First-principles data

AgCu3Al3 in R3m by SevenNet-l3i5 (machine-learned potential) → shear modulus (Hill average) 33.88 GPa, Young's modulus (Hill average) 93.09 GPa, elastic constant C11 162.5 GPa, elastic constant C12 99.45 GPa, elastic constant C13 100.4 GPa, elastic constant C33 182.7 GPa
Ti2Pb in Cmcm by DFT-PBEsol → volume 18.5 Å³/atom
Kr in No. 225, under 6 GPa by rVV10 (remark: doubtful) → hole mass (harmonic mean over directions) 0.962 m_e
AuTaBr6 in R-3, at 4 GPa by DFT-r2SCAN → volume 25.8 Å³/atom
Cs2NaMnH6 in P-3m1, +3% biaxial strain in the (0001) plane, other dimensions held by DFT-HSE06 → largest spin moment on one atom 2.141 μB
Au₂Ca₃Hg₂Sb₄ in No. 164 by MACE-MPA-0 (machine-learned potential) → shear modulus (Hill average) 7.57 GPa, Young's modulus (Hill average) 21.44 GPa, elastic constant C11 82.89 GPa, elastic constant C12 46.79 GPa, elastic constant C13 22.79 GPa, elastic constant C33 52.41 GPa
Sc3SbIn2F14 in Imm2, at 20 GPa by TASK → calculated smallest direct gap 4.202 eV
MoSn2S2Se4 in C2/m by r2SCAN+rVV10 → mean distance from the Mo site to its 6 nearest neighbours 2.600 Å
ordered Mo₀.₇₅W₀.₂₅Te₂ in No. 44, uniaxial strain ε = -0.8% along [100] by r2SCAN+rVV10 (remark: doubtful) → electron effective mass 0.50 m_e
VTe2 in P63mc, +0.75% biaxial strain in the (0001) plane by BEEF-vdW (remark: doubtful) → magnetic moment 0.40 μB/atom
ordered Hf₀.₈Zr₀.₂S₂ in No. 12 by GW (G0W0@PBEsol) → calculated smallest direct gap 1.838 eV
SiZn₂ in No. 225 by DFT-HSE06 → formation energy 0.13 eV/atom